Calculations on a Sn atom occupying a Si lattice site in cobalt disilicide (space group I4/mmm) (under -1.2% of biaxial strain in the (001) plane, 1 in 16) with DFT (PBE) yield a lattice constant a of 3.743 Å, a lattice constant c of 5.594 Å, a mean distance from the doped site to its 4 nearest neighbours of 2.437 Å and a change in volume per atom of 2.792 %.